Simulation summary

Calculations on foordite (SnNb<sub>2</sub>O<sub>6</sub>) with r²SCAN yield a ΔE<sub>f</sub> of -2.59 eV atom⁻¹.
With r2SCAN+rVV10, we obtain for γ′-Fe4N (space group Pm-3m) a ΔE<sub>f</sub> of -0.08 eV atom⁻¹. In experiments on it, the formation enthalpy is -10.868 kJ/mol (298 K).